First-principles data

Q: What does r2SCAN+rVV10 give for Rh_2 on H-terminated α-cristobalite SiO2(101) (Si-H density 4.9 nm⁻²) (putative global minimum, including any reaction with the surface) (remark: it reacts with the surface, and a lower structure may well be missing)?
A: The smallest Rh-Rh separation within the cluster is 2.44 Å, the min. distance to a surface hydrogen atom is 1.53 Å, the sum of the Bader charges of the cluster atoms is -0.84 e, the net Hirshfeld spin moment of the cluster is 0.0 μ_B and the adhesion energy relative to the free cluster frozen in its supported geometry (positive = bound) is 4.60 eV.

Q: What does r2SCAN+rVV10 give for a cluster of 3 Rh atoms on the 2×1-reconstructed Si(100) surface with one Cl adsorbed on each dimer atom (putative global minimum, including any reaction with the surface) (remark: an atom lies within the surface; it reacts with the surface, and a lower structure may well be missing)?
A: The smallest Rh-Rh separation within the cluster is 2.91 Å, the min. distance to a surface silicon atom is 2.22 Å, the sum of the Bader charges of the cluster atoms is -3.24 e, the net Hirshfeld spin moment of the cluster is 0.0 μ_B and the adhesion energy relative to the free cluster frozen in its supported geometry (positive = bound) is 13.20 eV.